Computed values

Compound & Space group & Case & Method & Remark & Result \\
\hline
the aqueous cleavage of the Si-O bond of Si(OH)2F-OSi(OH)3 (a cluster model of SiO2) by H2F3⁻ & - & 3 further explicit waters, etchant at 1 mol/L, associative path & ωB97M-V/SMD//B3LYP-D4 & this method missed its lab check & gas-phase electronic part of the Gibbs energy barrier at 25 °C 3.4 kJ/mol; continuum solvation part of the Gibbs energy barrier at 25 °C 18.5 kJ/mol; zero-point part of the Gibbs energy barrier at 25 °C 0.7 kJ/mol; thermal enthalpy part of the Gibbs energy barrier at 25 °C 0.2 kJ/mol; entropic (-TΔS) part of the Gibbs energy barrier at 25 °C -1.3 kJ/mol \\
Ga vacancy near the amorphous Al2O3/amorphous InGaZnO4 interface & - & z = 0.4 Å into amorphous InGaZnO4, with z = 0 at interface 1 & HISS & one site in one model; a metastable level in HSE06; the defect moves or rebonds away from this site; includes a wider rearrangement of the stack; the same calculation in HSE06 missed its lab check & transition level above valence band of amorphous InGaZnO4 (+3/+2) 1.21 eV \\
a free-standing (-101) film of 5 cation layers cut from monoclinic (P21/c) Hf0.5Zr0.5O2 & - & Hf and Zr in alternate planes, bare & HSE06 on r2SCAN+rVV10 geometries & this method missed its lab check; the k-mesh can miss a band edge & ionisation energy (from the bulk band edge, face with the higher vacuum level) 7.80 eV; ionisation energy (from the bulk band edge, face with the lower vacuum level) 7.76 eV \\
the gas-phase dissociative electron attachment e⁻ + Mo(CF3)F5 → MoF5⁻ + CF3 & - & - & ωB97M-V//ωB97X-D3(BJ) & not checked against measurements & thermochemical threshold energy at 0 K -2.52 eV \\
clean Si(001)-(2×1) & - & reaction BH3(g) → BH2* + H* (dissociative adsorption) at neighbouring atoms of two dimers in one row (bare Si and bare Si), lateral cell area of 2.36 nm² & RPBE//r2SCAN+rVV10 & not checked against measurements & adsorption energy before reaction (negative if bound) -1.64 eV; reaction energy (from the separated reactants to the product, at the best site found) -1.91 eV \\
free-standing (010) slab of nonpolar orthorhombic (Pbcn) HfO2 with 5 cation layers & - & indexed with a = 4.9 Å, b = 5.7 Å, c = 5.2 Å, no adsorbates & one-shot HSE06 on r2SCAN+rVV10 orbitals and geometries & not checked against measurements; the k-mesh can miss a band edge & ionisation energy (mean of both faces) 8.07 eV; electron affinity (mean of both faces) 2.17 eV; theoretical band gap (counting any surface states) 5.90 eV \\
the reaction CH3CHCHC* → CH2CHCHC* + H* on Si-terminated CoSi2(111) & - & - & optB88-vdW//rev-vdW-DF2 & not checked against measurements & reaction energy (each species adsorbed separately) 0.37 eV \\
Ti(cyclo[CCHCHCHCHCH]) adsorbed on Al-terminated γ-TiAl(110) & - & - & rev-vdW-DF2 & - & net Bader charge on the adsorbate -0.30 e; work function change on adsorption (one adsorbate per 1.37 nm²) -0.29 eV; highest harmonic wavenumber of the adsorbate 3112 cm-1 \\
gas-phase dissociation InCl3(PMe3) → InCl2(PMe3) + Cl & - & - & PBE0-D3(BJ)//ωB97X-D3(BJ) & not checked against measurements & bond dissociation energy at 0 K 3.99 eV \\
metal-insulator-metal stack (monoclinic HfO2(001), Ti3AlC(001) electrodes) & - & O atom (bonded to 3 Hf at 2.06 to 2.11 Å; 4.9 Å into the monoclinic HfO2(001) from the electrode's outer plane) in a stack & PBEsol ΔSCF on r2SCAN geometries & atoms' shifts narrowly missed their lab check; one small model of the interface; the stack's own moments are left out; the oxide's binding energies are probably too high & core-level O 1s binding energy (from the Fermi level, calibrated to one measured line) 531.73 eV \\
Ru(0001)-(2×2) with 0.25 ML of O in hcp sites & - & C atom (in C2H6N; bonded to 3 H and N; one of 2 alike) of reacted Sn(NMe2)4 (split into C6H18N3Sn (on Ru) and C2H6N (on Ru)), adsorption density 0.99 nm⁻² & RPBE ΔSCF on r2SCAN+rVV10 geometries & not checked against measurements; other products may be lower & core-level C 1s binding-energy shift (relative to C bonded to 3 H and N in gaseous Sn(NMe2)4, after adding the adsorbate-free surface's work function) -1.11 eV \\
ionization of the monoanion [Pd(OH)3(H2O)]⁻ to the dianion [Pd(OH)4]²⁻ and H⁺ in aqueous media & - & - & ωB97M-V/SMD//B3LYP-D4 with no outer waters and a literature proton hydration energy & this method missed its lab check; the method's mean absolute error on like measurements is 4.1 log units & pKa at 25 °C 12.6; standard Gibbs energy of reaction at 25 °C 71.8 kJ/mol \\
gaseous Ge(dmamp)2 & - & name: bis(1-dimethylamino-2-methyl-2-propoxo)germanium & ωB97M-V//ωB97X-D3(BJ) & - & change in the cation's energy on relaxing from the neutral's geometry -0.89 eV \\
SiCl(CH3)2 adsorbed on Ni(111) & - & - & optB88-vdW//rev-vdW-DF2 & the same calculation in rev-vdW-DF2 missed its lab check & formation energy (against CH4(g), SiH4(g), HCl(g) and H2(g)) -1.79 eV \\
CH3CH(CH3)OH on Rh(111) & - & - & detailed balance with unit sticking on optB88-vdW//rev-vdW-DF2 & the same calculation in rev-vdW-DF2 missed its lab check on binding energies & log10 of the desorption rate constant in s⁻¹ (200 °C) 7.6; log10 of the desorption rate constant in s⁻¹ (300 °C) 9.1; log10 of the desorption rate constant in s⁻¹ (400 °C) 10.1 \\
La2InSi2 & Pbam, #55 & r2SCAN cell and atomic positions, with b > a > c & DFT (r2SCAN) & - & ballistic conductance per area (across the (111) plane) 0.293 ×10¹⁵ S/m² \\
N_O defect in a-In-Ga-O (In/Ga = 1/1) & - & O site originally coordinated by two Ga at 1.84 and 1.85 Å and one In at 2.18 Å & HSE06 (relaxed in HSE06) & a learned potential made the glass; not checked against measurements, and a related check on crystals missed; one site in one model & effective correlation energy U 0.48 eV \\
amorphous In-Ga-Zn oxide (In:Ga:Zn = 1:1:2) & - & Ga atom (bonded to 4 O; 3.96 Å from the defect) at interstitial H (charge -1; as H on metal; nearest metals Ga at 1.6 Å, Ga at 2.4 Å, In at 2.4 Å, Zn at 2.5 Å and Zn at 3.2 Å) & LAK on r2SCAN geometries & such values missed their lab check; a learned potential made the glass; usually not the lowest form at this charge & quadrupole coupling C_Q of ⁷¹Ga -24.5 MHz \\
4H-SiC & P63mc, #186 & tungsten interstitial (W_i), 4H polytype, neutral charge state, defect concentration 1 × 10²⁰ cm⁻³ & PBEsol (partly with r2SCAN force constants) + T-matrix and Boltzmann transport & the same calculation in r2SCAN missed its lab check; from a small supercell, whose images affect the defect strongly; the force constants are rough & mean phonon-defect scattering rate (2 THz) 5.0 ns⁻¹; mean phonon-defect scattering rate (3 THz) 43 ns⁻¹; mean phonon-defect scattering rate (4 THz) 330 ns⁻¹; mean phonon-defect scattering rate (6 THz) 330 ns⁻¹; mean phonon-defect scattering rate (8 THz) 190 ns⁻¹; mean phonon-defect scattering rate (12 THz) 210 ns⁻¹ \\
silanol-terminated SiO2 (α-cristobalite, (101) face) with 4.9 single ≡Si–OH sites per nm² & - & C atom (in C11H24N3Zr; bonded to 3 H and N; one of 6 alike) of reacted ZrCp(NMe2)3 (turned into C11H24N3Zr (with H from the slab, on O)), adsorption density 0.61 nm⁻² & PBEsol ΔSCF on r2SCAN+rVV10 geometries & its lab check passed, but had no case like this; other products may be lower & core-level C 1s binding energy (from the vacuum level of the adsorbate-free surface, calibrated to one measured line) 291.01 eV \\
amorphous InGaZnO4 (a-InGaZnO4) & - & nearest metal to an H on metal at interstitial H (charge -1) & LAK ΔSCF on r2SCAN geometries & not checked against measurements; a learned potential made the glass; without the cell's charged background, about 0.2 eV higher per unit of positive charge; some sites aren't minima in HSE06; some sites include a lasting rearrangement of the glass; most sites probably have a lower form & core-level Ga 2p binding-energy shift (relative to its element's mean in the defect-free film, mean over 17 sites where that is Ga) -0.18 eV; core-level Ga 2p binding-energy shift (relative to its element's mean in the defect-free film, lowest of 17 sites where that is Ga) -0.49 eV; core-level Ga 2p binding-energy shift (relative to its element's mean in the defect-free film, highest of 17 sites where that is Ga) 0.48 eV; core-level Ga 2p binding-energy shift (relative to its element's mean in the defect-free film, mean over the 8 sites where it's bonded to 3 O and 1 H) -0.09 eV; core-level Ga 2p binding-energy shift (relative to its element's mean in the defect-free film, mean over the 7 sites where it's bonded to 4 O and 1 H) -0.24 eV \\
zinc blende GaAs & - & hydrogen atom occupying an arsenic lattice site (HAs) & hybrid DFT (HSE06) & spin-orbit coupling matters here, and is left out & transition level above valence band (+2/0) 0.57 eV; transition level below conduction band (+2/0) 0.78 eV \\
Mo & Im-3m, #229 & unsupported (100) film with a thickness of 1.1 nm, made, 7 monolayers & DFT (r2SCAN) & magnetic here, unlike the bulk, perhaps spuriously & relaxed interlayer spacing (layers 1 and 2 from the top) 1.394 Å; relaxed interlayer spacing (layers 2 and 3 from the top) 1.610 Å; relaxed interlayer spacing (layers 3 and 4 from the top) 1.572 Å \\
the reaction 3 Rh(CH2CHCH2)(CO)2(g) + 2 Si2H6(g) → Rh3Si4(s) + 3 CH3CHCH2(g) + 6 CO(g) + 9/2 H2(g) & - & - & r2SCAN+rVV10//rev-vdW-DF2 & this method missed its lab check, putting depositions too far uphill & electronic reaction energy -4.05 eV; reaction free energy with each gas at 1 bar (200 °C) -9.21 eV; reaction free energy with each gas at 1 bar (300 °C) -10.23 eV; reaction free energy with each gas at 1 bar (400 °C) -11.23 eV \\
non-crystalline Al2O3 & - & one Ne atom, bottleneck in one glass cell, ring composition 5 Al + 5 O, center-to-nearest-atom distance 1.82 Å in the unperturbed host, shortest contact r(Ne···Al) = 2.01 Å & r2SCAN+rVV10 & not checked against measurements; a learned potential made the glass & barrier to permeation (highest point of the easiest path through the glass, relative to the free gas) 2.57 eV; barrier to diffusion (highest point of the easiest path through the glass, relative to the lowest site) 2.50 eV; zero-point correction to the barrier to permeation 0.05 eV \\
rock-salt MgO with 4 Be for Mg in 16 formula units & - & one quasi-random cell, (111) film at -1% biaxial strain, space group P1, pseudocubic axes a ≤ b ≤ c & DFT (LDA) & the same calculation in r2SCAN+rVV10 missed its lab check; for one orientation of the dopants; r2SCAN+rVV10 missed a lab check of how strain shifts anatase's soft mode & soft-mode frequency along a 374 cm-1; soft-mode frequency along b 390 cm-1; soft-mode frequency along c 402 cm-1; soft-mode share of the ionic permittivity along a 0.07; soft-mode share of the ionic permittivity along b 0.08; soft-mode share of the ionic permittivity along c 0.13 \\
amorphous Si3N4 with 4.3 NH2 and 4.3 NH per nm² & - & reaction N-H* + MoO2Cl2 → N-MoO2Cl* + HCl at a full inhibitor layer of acetic acid (bound by AcOH + NH2* → C2H3O2* + NH3; 4.3 per nm²), less one molecule per cell,, 1.16 nm² cell, gas at 10 Pa & transition-state theory on ωB97M-V//r2SCAN+rVV10 & not checked against measurements; its edge-sharing tetrahedra may be unusually reactive; one patch of a glass that a learned potential made; the slab has a lower form; with estimated vibrations & log10 of the net rate per site in s⁻¹, ignoring competing reactions (250 °C) 0.2; log10 of the net rate per site in s⁻¹, ignoring competing reactions (400 °C) 0.2; log10 of the net rate per site in s⁻¹, ignoring competing reactions (550 °C) 0.1 \\
vertical stack of monolayer WS2 (top) and polar monolayer CuInP2Se6 (bottom) & - & (2×2) on (1×1), polar sheet strained to be commensurate, on flipping its out-of-plane polarisation from away to towards WS2 & HSE06 on r2SCAN+rVV10 geometries & not checked against measurements & change in the valence band offset (WS2's edge minus the polar layer's) -0.358 eV; change in the conduction band offset (WS2's edge minus the polar layer's) -0.400 eV; change in the mean electrostatic potential at WS2's atoms relative to the polar layer's 0.368 V \\
gas-phase dissociation InMe2(OSiMe3) → InMe2 + OSiMe3 & - & - & ωB97M-V//ωB97X-D3(BJ) & not checked against measurements & bond dissociation energy at 0 K 4.21 eV \\
O + Au system (two neutral atoms in free space) & - & lowest-energy state found, zero impact parameter, as a function of c.m. collision energy & scalar-relativistic CCSD(T) & not checked against measurements & distance of closest approach (at 1000 eV) 0.4942 Å; distance of closest approach (at 3000 eV) 0.3338 Å \\
3rd TS for Ge-O cleavage with HF2⁻(aq) as the etching species and the GeCl2(OH)-OGeH3 cluster standing in for GeO2 & - & 3 further explicit waters, etchant at 1 mol/L, associative path; at this point: Ge-O breaks & ωB97M-V/SMD//B3LYP-D4 & - & Ge-O Wiberg bond order (bond to the leaving group) 0.07; intrinsic atomic orbital charge on the central Ge 1.50 e; intrinsic atomic orbital charge on the leaving O -0.82 e \\
hydrogen-free a-SiOC containing 9 at.% carbon (Si42C10O64 cell) & - & one CO2 molecule & transition-state theory on r2SCAN on r2SCAN+rVV10 geometries & not checked against measurements; the glass is a bond-switching model; may hold only below about 10^3 Pa; for the intact gas, which may also react with the glass; uncertain by an order of magnitude or more; a real film may be far more permeable; in some cells one of the path's saddles is unconfirmed, so the barrier may be too low & log10 of the permeability in mol/(m s Pa) (dilute gas, 25 °C, median over 5 cells) -27.7 \\